## YTaN2 (P63/mmc), (10-11) surface
r2SCAN results
work function Φ: 3.26 eV

## KNi$_{10}$Ge$_{5}$ (potassium nickel germanide) (P4/mmm, No. 123), (001) surface plane, NM calculation
RPBE results
work function Φ: 1.58 eV

## MgWOsZn intermetallic (F$\bar{4}$3m, No. 216), (110) surface plane
r2SCAN results
work function Φ: 4.45 eV

## Ti$_{9}$SnS$_{16}$ (titanium tin sulfide) (P$\bar{3}$m1, No. 164), (0001) surface plane
r2SCAN results
work function Φ: 4.38 eV